Computed values

r2SCAN+rVV10 gives Ca-W co-doped m-HfO2 (P21/c), 6.25 cat% Ca and 6.25 cat% W (stress-free, one quasi-random Hf28Ca2W2O64 cell) a mean net Bader charge of Ca of 1.57 e, a mean net Bader charge of Hf of 2.72 e, a mean net Bader charge of W of 3.14 e and a mean net Bader charge of O of -1.34 e.